Relaxed structures from a DFT study of Sn on Zn's site near the interface of amorphous Al2O3 on amorphous InGaZn4O7

They can include metastable forms and reference structures, such as a clean host or a free molecule. Learned potentials proposed many of the starting structures, and made any amorphous part.

A periodic cell (Al52Ga11In11O155SnZn43), relaxed in r2SCAN:
273
Lattice="11 0 0 0 11 0 0 0 25.5228" pbc="T T T"
Al 3.57 1.331 0.033
Zn 3.559 4.384 0.066
O 5.52 3.924 0.184
O 8.553 7.738 0.173
Al 10.696 4.58 0.379
Zn 2.231 6.97 0.404
Zn 5.09 8.624 0.383
Ga 6.594 0.5 0.52
Zn 10.502 7.86 0.462
O 7.016 9.739 0.577
In 7.55 5.802 0.678
O 3.208 8.84 0.791
O 6.007 7.198 1.442
Zn 8.534 2.32 1.496
O 2.984 5.595 1.453
O 3.896 1.87 1.688
O 10.293 1.652 2.008
O 6.798 1.38 2.125
O 7.705 4.026 2.1
O 0.866 7.607 2.093
In 7.744 8.463 2.13
O 10.838 4.516 2.172
In 5.645 3.212 2.29
Zn 4.449 6.531 2.397
Zn 1.356 5.71 2.615
O 8.712 6.627 2.58
Zn 2.339 8.924 2.634
Zn 10.691 10.966 2.867
O 9.529 9.395 2.974
O 1.643 10.702 3.021
Ga 3.013 0.973 3.062
Zn 0.323 2.815 3.206
O 4.841 4.894 3.351
Zn 10.472 7.705 3.534
O 3.775 7.927 3.622
In 8.943 4.839 3.657
O 6.931 9.591 3.658
O 2.149 2.456 3.834
O 4.375 10.997 3.819
Zn 6.287 0.626 3.857
O 5.45 2.522 4.405
Zn 5.239 8.976 4.448
O 1.943 5.483 4.476
Ga 8.629 10.028 4.621
In 3.412 3.857 4.714
O 10.192 3.404 4.76
Zn 5.729 5.77 4.848
O 0.916 8.388 4.85
O 10.273 0.162 4.856
O 9.945 6.333 5.066
Zn 2.599 7.32 5.087
O 7.647 0.46 5.35
O 7.554 5.033 5.286
Zn 1.005 10.324 5.28
O 6.347 7.405 5.578
Zn 4.305 0.575 5.689
In 0.372 4.849 5.783
O 8.902 8.664 5.829
Zn 9.439 1.602 5.924
Ga 8.121 6.879 5.929
O 4.653 4.681 6.121
O 2.456 0.276 6.181
In 6.453 3.258 6.188
O 5.04 9.785 6.213
In 10.744 7.962 6.609
O 1.856 3.607 6.67
O 3.276 7.738 6.839
Zn 6.639 10.817 6.912
O 5.407 1.482 7.049
Zn 1.538 1.679 7.024
O 8.207 2.483 7.146
Zn 5.372 8.173 7.251
O 0.795 9.528 7.429
Zn 2.876 9.626 7.384
O 0.589 6.191 7.45
O 10.729 1.51 7.603
O 8.745 6.9 7.748
Zn 4.698 5.138 8
O 6.264 4.053 8.225
Zn 2.365 6.813 8.232
O 6.761 9.623 8.421
Zn 9.721 2.888 8.543
Ga 2 3.853 8.534
O 5.612 6.778 8.546
Zn 4.252 1.199 8.58
Zn 0.074 10.857 8.627
Zn 7.008 2.356 8.787
O 2.583 2.135 8.899
Zn 7.317 5.638 8.856
O 3.869 10.315 8.926
Zn 10.259 5.741 8.956
O 3.134 5.143 9.146
In 8.352 8.523 9.162
O 8.811 4.484 9.345
O 0.417 4.026 9.419
O 9.54 10.15 9.678
O 5.708 1.401 9.935
O 2.373 7.741 9.861
O 8.578 2.053 10.068
Zn 5.707 10.24 10.071
O 10.444 7.162 10.259
O 1.18 10.979 10.251
O 7.541 7.086 10.432
Zn 5.535 7.291 10.403
In 2.859 9.621 10.686
Ga 8.581 0.381 10.809
In 2.156 1.708 10.979
Ga 8.438 3.689 11.102
Ga 1.089 7.274 11.058
Zn 3.479 5.121 11.224
O 6.617 3.915 11.343
O 4.778 8.855 11.251
O 7.207 10.345 11.324
Ga 5.425 2.486 11.383
Zn 0.423 4.412 11.376
Zn 10.801 9.991 11.401
O 3.723 3.199 11.529
Zn 8.992 6.956 11.739
O 3.496 0.325 11.811
O 9.619 4.947 11.839
O 4.95 6.148 11.947
O 1.713 5.781 12.048
O 1.206 8.823 12.046
O 9.79 0.43 12.181
O 0.735 2.673 12.158
O 9.413 8.655 12.649
Zn 6.483 5.314 12.765
O 8.463 2.649 12.875
Zn 4.743 7.853 12.979
Zn 7.751 9.583 13.011
O 5.649 1.626 13.118
Ga 10.192 1.991 13.125
Al 4.132 0.539 13.411
O 8.013 6.237 13.605
Zn 0.024 8.589 13.688
Zn 9.677 5.287 13.791
O 3.019 7.535 13.874
Zn 4.314 3.272 14.028
Al 2.013 6.076 14.015
Ga 7.12 2.426 14.103
Zn 1.582 2.691 14.136
O 6.351 8.325 14.094
O 2.729 4.433 14.22
O 0.229 6.674 14.226
O 3.204 1.668 14.289
O 6.191 4.075 14.32
O 4.236 9.987 14.324
O 0.211 1.251 14.412
O 10.534 3.731 14.385
O 7.219 10.639 14.593
O 1.248 9.626 14.832
Al 2.868 8.924 14.935
Al 7.579 7.316 14.963
Al 5.796 9.761 15.24
Al 0.376 -0.001 15.548
O 7.805 1.889 15.754
O 9.049 7.825 15.841
Al 8.137 0.181 15.965
Al 5.9 4.774 16.041
O 4.353 5.694 16
O 1.834 6.011 15.985
O 9.722 10.421 15.95
O 4.595 3.246 16.138
Al 10.763 3.769 16.103
Al 2.973 4.431 16.133
Al 0.197 6.711 16.052
O 1.499 3.253 16.249
O 6.828 6.37 16.222
O 5.331 0.159 16.541
O 10.111 5.416 16.581
O 3.196 8.423 16.584
O 6.365 8.896 16.687
O 7.398 4.15 16.97
Al 9.738 8.965 16.965
O 0.914 0.524 17.058
Al 4.838 1.782 17.087
O 0.34 8.193 17.065
O 9.855 2.856 17.235
Al 3.508 6.488 17.395
Al 1.622 1.992 17.519
Al 7.962 2.529 17.515
Al 8.546 5.371 17.523
O 7.74 0.011 17.715
Al 6.424 7.454 17.784
Al 1.933 8.658 17.822
O 3.29 1.53 17.93
O 3.075 4.718 17.923
Al 6.08 10.242 17.963
O 6.167 2.322 18.192
O 5.023 6.559 18.427
O 7.78 6.594 18.561
O 2.415 7.193 18.614
O 9.486 9.428 18.667
O 2.219 10.035 18.846
O 1.098 2.927 18.919
O 8.785 1.898 19.091
Al 10.201 3.07 19.091
O 9.175 4.572 19.079
O 6.002 8.819 19.069
Al 8.937 0.135 19.232
O 5.086 0.122 19.321
Al 3.326 0.349 19.254
Al 2.518 4.17 19.478
Al 5.748 3.076 19.713
O 6.46 4.672 20.041
O 3.948 3.076 20.1
O 1.14 5.279 20.066
Al 8.185 5.611 20.141
Al 5.201 5.916 20.063
Al 10.006 8.495 20.059
O 0.733 8.404 20.159
O 10.671 0.246 20.266
Al 2.029 6.947 20.323
Al 1.181 10.141 20.422
O 9.334 6.986 20.455
O 3.581 5.552 20.62
Al 5.061 8.624 20.557
O 7.766 10.798 20.563
Al 6.106 0.323 20.846
O 2.438 0.424 20.798
O 10.53 3.024 20.934
O 3.331 8.31 20.96
O 5.921 2.047 21.145
O 5.882 7.137 21.172
Al 0.577 4.348 21.424
O 9.535 9.178 21.649
Al 10.728 1.428 21.658
O 5.322 9.959 21.658
Al 4.27 2.61 21.846
O 2.196 3.74 22.042
O 8.386 5.528 22.021
O 1.851 6.619 22.129
Al 9.031 7.268 22.18
Al 8.408 10.471 22.238
O 0.952 10.067 22.373
O 9.227 1.13 22.542
Al 3.307 5.314 22.493
Al 2.361 0.299 22.594
Al 3.006 8.034 22.733
O 3.973 1.119 22.759
O 4.732 4.068 22.8
O 6.843 0.294 23.021
O 1.047 1.614 22.959
O 10.801 4.78 22.974
O 7.647 7.939 22.996
O 4.242 6.797 23.136
Al 5.997 7.202 23.073
O 10.45 7.446 23.25
Al 10.621 9.249 23.343
O 7.55 3.379 23.396
Al 8.96 4.574 23.357
Al 5.075 10.539 23.387
O 3.281 9.801 23.456
Al 7.869 1.659 23.561
Al 0.847 6.334 23.662
Al 1.68 3.296 23.791
O 8.989 9.926 23.902
Al 6.038 4.216 24.006
O 2.303 5.087 24.081
O 5.767 8.842 24.101
O 6.564 5.872 24.201
O 1.989 7.818 24.219
Al 7.704 8.881 24.559
O 3.082 2.74 24.714
Al 2.155 9.52 24.98
O 5.007 0.379 25.093
O 9.085 4.711 25.146
O 0.326 9.431 25.057
O 0.478 3.189 25.158
Sn 0.028 1.033 25.295
O 7.942 1.516 25.298
O 2.143 0.297 25.378
O 0.354 6.138 25.427

A periodic cell (Al52Ga11In11O155SnZn43, charge +1, net moment 1 μB), relaxed in r2SCAN:
273
Lattice="11 0 0 0 11 0 0 0 25.5228" pbc="T T T"
O 2.206 0.397 0.03
Al 3.653 1.412 0.077
Zn 3.607 4.483 0.053
O 8.437 7.632 0.139
O 5.606 4.032 0.168
Al 10.671 4.486 0.348
Zn 2.142 7.044 0.444
Zn 5.091 8.612 0.396
Ga 6.656 0.49 0.527
In 7.375 5.693 0.569
O 7.026 9.719 0.583
O 3.214 8.872 0.807
Zn 10.21 7.349 0.891
O 2.977 5.651 1.43
Zn 8.587 2.323 1.467
O 6.001 7.159 1.464
O 3.989 1.92 1.729
O 10.4 1.554 1.813
O 6.876 1.383 2.127
O 7.746 4.045 2.09
O 10.862 4.438 2.132
O 0.859 7.568 2.113
In 7.73 8.42 2.126
In 5.696 3.212 2.33
Zn 4.424 6.53 2.429
O 8.965 6.684 2.519
Zn 1.37 5.655 2.623
Zn 2.357 8.92 2.671
O 9.527 9.406 2.924
Zn 10.745 10.919 2.851
O 1.682 10.699 2.982
Ga 3.05 0.965 3.054
Zn 0.345 2.746 3.164
O 4.839 4.884 3.349
In 9.001 4.855 3.635
O 3.773 7.922 3.647
O 6.93 9.562 3.639
Zn 10.487 7.759 3.653
O 2.169 2.44 3.811
O 4.404 10.995 3.822
Zn 6.305 0.625 3.859
O 5.504 2.518 4.403
O 1.955 5.458 4.476
Zn 5.253 8.96 4.467
Ga 8.632 10.022 4.578
O 10.214 3.353 4.698
In 3.418 3.834 4.726
O 10.283 0.165 4.81
Zn 5.726 5.764 4.857
O 0.927 8.376 4.894
O 9.979 6.258 5.088
Zn 2.599 7.295 5.115
O 7.571 5.045 5.232
O 7.663 0.431 5.344
Zn 0.955 10.305 5.381
O 6.353 7.395 5.589
Zn 4.307 0.544 5.703
O 8.966 8.596 5.69
In 0.387 4.795 5.786
Zn 9.453 1.592 5.91
Ga 8.13 6.862 5.927
O 4.665 4.665 6.12
O 2.461 0.249 6.194
In 6.476 3.252 6.185
O 5.058 9.773 6.22
O 1.882 3.581 6.667
In 10.732 7.912 6.674
O 3.287 7.732 6.852
Zn 6.652 10.812 6.919
O 5.418 1.472 7.041
Zn 1.568 1.655 7.062
O 8.225 2.477 7.131
Zn 5.396 8.174 7.276
O 0.768 9.53 7.421
Zn 2.879 9.607 7.405
O 0.617 6.143 7.463
O 10.739 1.501 7.584
O 8.8 6.955 7.73
Zn 4.711 5.12 8.004
O 6.285 4.046 8.21
Zn 2.386 6.793 8.244
O 6.775 9.6 8.415
Zn 9.736 2.877 8.542
Ga 2.01 3.847 8.537
Zn 4.268 1.194 8.584
O 5.625 6.761 8.55
Zn 0.072 10.862 8.641
Zn 7.021 2.352 8.786
O 2.597 2.129 8.9
Zn 7.318 5.63 8.888
O 3.877 10.309 8.93
Zn 10.279 5.723 8.975
O 3.148 5.132 9.149
In 8.364 8.526 9.214
O 8.819 4.482 9.33
O 0.426 4 9.424
O 9.549 10.163 9.687
O 5.722 1.396 9.934
O 2.355 7.754 9.851
O 8.587 2.052 10.062
Zn 5.708 10.229 10.069
O 10.433 7.171 10.25
O 1.186 10.983 10.252
O 7.54 7.064 10.437
Zn 5.53 7.282 10.409
In 2.861 9.62 10.696
Ga 8.581 0.386 10.818
In 2.16 1.709 10.987
Ga 8.44 3.685 11.101
Ga 1.078 7.283 11.055
Zn 3.473 5.117 11.237
O 6.616 3.92 11.321
O 4.778 8.848 11.252
O 7.223 10.312 11.303
Ga 5.429 2.483 11.381
Zn 0.429 4.402 11.386
Zn 10.808 10.011 11.419
O 3.725 3.196 11.53
O 3.499 0.324 11.813
O 9.622 4.944 11.83
Zn 8.991 6.949 11.753
O 4.944 6.146 11.95
O 1.705 5.786 12.038
O 1.203 8.828 12.048
O 9.782 0.435 12.195
O 0.736 2.667 12.169
O 9.408 8.655 12.646
Zn 6.478 5.308 12.758
O 8.45 2.646 12.863
Zn 4.735 7.847 12.985
Zn 7.748 9.583 13.014
O 5.649 1.622 13.111
Ga 10.183 1.999 13.141
Al 4.134 0.536 13.415
O 8.006 6.233 13.597
Zn 0.016 8.589 13.69
Zn 9.667 5.28 13.786
O 3.006 7.535 13.869
Zn 4.303 3.28 14.019
Al 1.997 6.079 14.012
Ga 7.11 2.429 14.098
Zn 1.58 2.676 14.143
O 6.346 8.321 14.097
O 2.711 4.432 14.212
O 0.21 6.666 14.213
O 3.209 1.667 14.294
O 6.18 4.078 14.314
O 4.228 9.981 14.325
O 0.207 1.245 14.42
O 10.499 3.713 14.383
O 7.207 10.64 14.589
O 1.236 9.621 14.842
Al 2.857 8.919 14.937
Al 7.575 7.308 14.959
Al 5.79 9.756 15.237
Al 0.361 10.994 15.557
O 7.789 1.894 15.75
O 9.052 7.811 15.832
Al 8.122 0.186 15.962
Al 5.883 4.776 16.038
O 4.338 5.702 15.987
O 1.811 6.017 15.975
Al 0.166 6.71 16.041
O 9.703 10.418 15.951
O 4.58 3.258 16.131
Al 10.734 3.761 16.101
Al 2.953 4.441 16.12
O 1.475 3.258 16.242
O 6.824 6.369 16.224
O 5.312 0.161 16.537
O 10.089 5.408 16.577
O 3.18 8.408 16.587
O 6.37 8.903 16.69
O 7.376 4.148 16.978
Al 9.721 8.96 16.961
O 0.889 0.524 17.072
Al 4.82 1.79 17.07
O 0.32 8.187 17.067
O 9.833 2.849 17.243
Al 3.494 6.501 17.379
Al 1.594 2 17.51
Al 7.937 2.522 17.518
Al 8.522 5.375 17.519
O 7.717 0.037 17.716
Al 6.406 7.458 17.784
Al 1.911 8.643 17.824
O 3.268 1.548 17.913
O 3.05 4.731 17.909
Al 6.061 10.248 17.956
O 6.139 2.329 18.192
O 5.007 6.554 18.418
O 7.763 6.601 18.564
O 2.413 7.188 18.624
O 9.447 9.432 18.659
O 2.225 10.029 18.831
O 1.071 2.942 18.912
O 8.758 1.907 19.111
Al 10.175 3.073 19.093
O 9.161 4.581 19.088
O 5.955 8.828 19.067
Al 8.911 0.141 19.229
Al 3.31 0.362 19.22
O 5.064 0.131 19.312
Al 2.472 4.178 19.445
Al 5.718 3.101 19.702
Al 9.981 8.506 20.048
O 3.913 3.121 20.083
O 6.43 4.694 20.054
O 1.122 5.279 20.091
Al 8.165 5.624 20.137
Al 5.164 5.934 20.061
O 0.706 8.396 20.1
O 10.663 0.24 20.25
Al 2.002 6.96 20.329
Al 1.182 10.128 20.384
O 9.301 7.007 20.466
O 3.543 5.6 20.646
Al 5 8.66 20.553
O 7.742 10.8 20.57
Al 6.08 0.341 20.827
O 2.416 0.471 20.758
O 10.527 3.007 20.954
O 3.269 8.365 20.984
O 5.873 2.062 21.133
O 5.809 7.17 21.173
Al 0.558 4.341 21.44
Al 10.719 1.401 21.645
O 9.543 9.198 21.649
O 5.283 9.993 21.665
Al 4.216 2.633 21.818
O 8.368 5.539 22.022
O 2.17 3.713 22.067
O 1.797 6.661 22.157
Al 9.003 7.284 22.188
Al 8.375 10.448 22.244
O 1.005 10.002 22.28
Al 2.375 0.274 22.534
Al 3.273 5.37 22.499
O 9.237 1.102 22.553
O 3.942 1.152 22.763
O 4.684 4.095 22.775
Al 2.909 8.093 22.755
O 7.6 7.991 22.945
O 6.835 0.305 23.03
O 1.036 1.528 23.031
O 10.776 4.798 22.981
Al 5.936 7.259 23.04
O 4.168 6.871 23.17
Al 8.948 4.565 23.331
O 10.402 7.477 23.291
Al 10.623 9.278 23.306
O 7.533 3.366 23.365
Al 5.082 10.578 23.397
O 3.266 9.858 23.506
Al 7.881 1.652 23.556
Al 0.785 6.361 23.683
Al 1.728 3.312 23.806
Al 6.024 4.225 23.917
O 8.974 9.915 23.913
O 2.273 5.115 24.088
O 6.517 5.89 24.096
O 5.745 8.869 24.115
O 1.861 7.916 24.269
Al 7.69 8.863 24.549
O 3.13 2.807 24.757
O 0.384 9.841 24.905
Al 2.193 9.616 25.02
O 5.054 0.438 25.1
O 0.471 3.109 25.11
O 9.053 4.659 25.131
Sn 0.193 0.973 25.255
O 8.015 1.495 25.289
O 0.315 6.066 25.446

A periodic cell (Al52Ga11In11O155SnZn43, charge +1, net moment 1 μB), relaxed in r2SCAN:
273
Lattice="11 0 0 0 11 0 0 0 25.5228" pbc="T T T"
Al 3.615 1.378 0.065
Zn 3.583 4.412 0.085
O 5.53 3.919 0.188
O 8.564 7.75 0.166
Al 10.673 4.568 0.367
Zn 2.228 6.982 0.397
Zn 5.096 8.622 0.391
Ga 6.631 0.497 0.524
Zn 10.489 7.865 0.503
O 7.014 9.732 0.579
In 7.548 5.8 0.68
O 3.214 8.855 0.793
O 6.005 7.192 1.438
Zn 8.576 2.306 1.475
O 2.982 5.621 1.452
O 3.947 1.882 1.717
O 10.409 1.531 1.802
O 6.855 1.366 2.127
O 7.747 3.984 2.093
O 10.861 4.463 2.143
O 0.851 7.62 2.075
In 7.743 8.446 2.131
In 5.684 3.203 2.308
Zn 4.456 6.527 2.413
O 8.694 6.588 2.542
Zn 1.345 5.708 2.605
Zn 2.361 8.911 2.658
O 9.538 9.373 2.942
Zn 10.752 10.898 2.868
O 1.682 10.695 2.954
Ga 3.041 0.959 3.07
Zn 0.344 2.776 3.155
O 4.85 4.883 3.346
Zn 10.48 7.705 3.569
O 3.78 7.917 3.633
O 6.937 9.586 3.646
In 8.938 4.825 3.664
O 2.155 2.44 3.814
O 4.394 10.989 3.835
Zn 6.296 0.629 3.872
O 5.493 2.519 4.396
O 1.944 5.47 4.457
Zn 5.258 8.957 4.463
Ga 8.628 10.018 4.596
O 10.198 3.351 4.695
In 3.411 3.845 4.706
O 10.276 0.163 4.807
Zn 5.721 5.756 4.861
O 0.911 8.374 4.864
O 9.964 6.284 5.034
Zn 2.595 7.308 5.099
O 7.557 5.033 5.291
O 7.664 0.439 5.358
Zn 0.946 10.293 5.38
O 6.336 7.396 5.578
Zn 4.295 0.53 5.714
O 8.929 8.617 5.746
In 0.376 4.808 5.76
Zn 9.435 1.587 5.919
Ga 8.107 6.87 5.926
O 4.646 4.661 6.12
O 2.445 0.244 6.191
In 6.453 3.243 6.198
O 5.065 9.768 6.22
In 10.725 7.911 6.636
O 1.857 3.585 6.658
O 3.267 7.737 6.846
Zn 6.65 10.809 6.926
O 5.405 1.466 7.043
Zn 1.552 1.659 7.047
O 8.21 2.476 7.145
Zn 5.374 8.171 7.274
O 0.593 6.144 7.441
O 0.751 9.522 7.414
Zn 2.853 9.606 7.417
O 10.726 1.494 7.584
O 8.778 6.926 7.729
Zn 4.694 5.12 8.005
O 6.261 4.04 8.224
Zn 2.364 6.792 8.234
O 6.77 9.604 8.427
Zn 9.726 2.874 8.546
Ga 1.993 3.846 8.527
O 5.611 6.761 8.546
Zn 4.258 1.194 8.588
Zn 0.06 10.855 8.639
Zn 7.016 2.353 8.799
O 2.584 2.129 8.891
Zn 7.308 5.625 8.877
O 3.867 10.308 8.93
Zn 10.26 5.721 8.963
O 3.126 5.135 9.143
In 8.364 8.516 9.195
O 8.805 4.477 9.338
O 0.411 4.004 9.418
O 9.539 10.155 9.693
O 2.343 7.757 9.841
O 5.712 1.393 9.939
O 8.582 2.049 10.072
Zn 5.708 10.229 10.077
O 10.426 7.166 10.243
O 1.18 10.979 10.248
O 7.535 7.066 10.433
Zn 5.528 7.281 10.406
In 2.857 9.618 10.697
Ga 8.575 0.381 10.826
In 2.153 1.707 10.981
Ga 1.072 7.279 11.049
Ga 8.436 3.685 11.107
Zn 3.469 5.115 11.234
O 6.612 3.914 11.336
O 4.773 8.845 11.252
O 7.208 10.329 11.327
Ga 5.421 2.482 11.385
Zn 0.422 4.404 11.38
Zn 10.804 10.005 11.415
O 3.717 3.194 11.521
Zn 8.984 6.949 11.748
O 3.49 0.324 11.817
O 9.617 4.947 11.835
O 4.941 6.143 11.949
O 1.702 5.786 12.039
O 1.198 8.822 12.046
O 9.783 0.43 12.198
O 0.733 2.67 12.165
O 9.405 8.648 12.65
Zn 6.475 5.309 12.765
O 8.454 2.647 12.875
Zn 4.736 7.846 12.985
Zn 7.747 9.579 13.022
O 5.644 1.627 13.12
Ga 10.187 1.996 13.138
Al 4.127 0.539 13.418
O 8.005 6.232 13.607
Zn 0.016 8.587 13.69
Zn 9.67 5.284 13.789
O 3.009 7.536 13.875
Zn 4.308 3.276 14.037
Al 2 6.08 14.015
Ga 7.112 2.429 14.105
Zn 1.58 2.689 14.142
O 6.341 8.316 14.107
O 2.721 4.439 14.221
O 0.217 6.67 14.225
O 3.204 1.671 14.299
O 6.183 4.078 14.326
O 4.227 9.985 14.328
O 0.21 1.252 14.422
O 10.515 3.724 14.386
O 7.209 10.631 14.601
O 1.236 9.621 14.842
Al 2.859 8.923 14.939
Al 7.576 7.309 14.968
Al 5.785 9.754 15.245
Al 0.368 10.999 15.556
O 7.79 1.891 15.759
O 9.047 7.825 15.842
Al 8.125 0.183 15.969
Al 5.89 4.774 16.049
O 4.35 5.707 16.008
O 1.822 6.019 15.989
O 9.712 10.426 15.962
O 4.583 3.258 16.146
Al 10.743 3.769 16.104
Al 2.96 4.446 16.133
Al 0.178 6.712 16.053
O 6.844 6.364 16.244
O 1.483 3.264 16.252
O 5.314 0.162 16.546
O 10.091 5.415 16.582
O 3.187 8.421 16.591
O 6.347 8.895 16.701
O 7.379 4.145 16.986
Al 9.729 8.967 16.968
O 0.907 0.524 17.069
Al 4.824 1.789 17.085
O 0.327 8.19 17.078
O 9.843 2.851 17.242
Al 3.501 6.502 17.4
Al 1.603 2.002 17.514
Al 7.947 2.526 17.522
Al 8.517 5.386 17.517
O 7.721 0.018 17.722
Al 6.412 7.46 17.801
Al 1.921 8.657 17.824
O 3.273 1.549 17.932
O 3.061 4.733 17.926
Al 6.06 10.244 17.962
O 6.148 2.323 18.205
O 5.011 6.565 18.444
O 7.769 6.604 18.582
O 2.414 7.202 18.633
O 9.466 9.43 18.673
O 1.081 2.938 18.921
O 2.209 10.035 18.852
O 8.771 1.901 19.105
Al 10.183 3.075 19.09
O 9.163 4.578 19.084
O 5.983 8.831 19.088
Al 8.914 0.136 19.229
Al 3.304 0.361 19.242
O 5.06 0.127 19.317
Al 2.489 4.173 19.463
Al 5.727 3.095 19.714
O 3.926 3.107 20.109
O 6.441 4.687 20.062
O 1.133 5.284 20.088
Al 8.174 5.615 20.143
Al 5.181 5.931 20.083
Al 9.991 8.496 20.061
O 0.717 8.403 20.164
O 10.661 0.243 20.27
Al 2.018 6.957 20.338
Al 1.171 10.14 20.41
O 9.326 6.988 20.477
Al 5.032 8.647 20.573
O 7.745 10.808 20.57
O 3.562 5.583 20.657
Al 6.081 0.338 20.822
O 2.414 0.452 20.791
O 10.527 3.02 20.949
O 3.3 8.344 20.993
O 5.893 2.057 21.148
O 5.839 7.159 21.203
Al 0.561 4.35 21.435
Al 10.712 1.419 21.654
O 9.524 9.191 21.654
O 5.294 9.995 21.667
Al 4.251 2.631 21.848
O 8.363 5.537 22.033
O 2.168 3.727 22.073
O 1.823 6.641 22.159
Al 9.008 7.276 22.195
Al 8.382 10.476 22.239
O 0.962 10.055 22.358
Al 3.288 5.341 22.515
Al 2.368 0.292 22.571
O 9.224 1.129 22.55
O 3.946 1.15 22.78
O 4.704 4.086 22.82
Al 2.959 8.064 22.756
O 6.838 0.303 23.046
O 1.018 1.569 23.033
O 10.781 4.794 22.985
O 7.626 7.96 23
Al 5.965 7.227 23.089
O 4.198 6.834 23.188
O 10.421 7.476 23.286
Al 10.604 9.277 23.31
O 7.532 3.376 23.409
Al 8.938 4.574 23.354
Al 5.082 10.565 23.399
O 3.264 9.84 23.496
Al 7.873 1.661 23.567
Al 0.805 6.346 23.672
Al 1.681 3.315 23.805
O 8.987 9.942 23.906
Al 6.027 4.229 24.007
O 2.273 5.102 24.105
O 5.75 8.867 24.106
O 6.544 5.888 24.206
O 1.903 7.884 24.248
Al 7.703 8.892 24.562
O 3.051 2.766 24.767
Al 2.174 9.563 25.012
O 5.029 0.417 25.102
O 0.418 3.13 25.131
O 9.069 4.702 25.141
O 0.313 9.616 25.059
Sn 0.161 1.017 25.299
O 8.029 1.474 25.297
O 0.33 6.133 25.437
O 2.15 0.35 25.474
